DFT results

* pristine (111) facet of Cu, ordered monolayer of the alcohol C8H18O (R-OH → RO* + ½ H2, R = octyl), molecules packed at 5.21 per nm², 2 to a cell: optB88-vdW on rev-vdW-DF2 geometries (remark: not checked against measurements; noisy by about 0.05 eV) work function of the uncoated surface 5.08 eV